{"compound": "InGaAl2N4", "space_group": "Pm", "method": "PBE+D3(BJ)", "mixing enthalpy with respect to Pmn21 GaAlN2 and Pmn21 InAlN2 [meV/atom]": 19.93}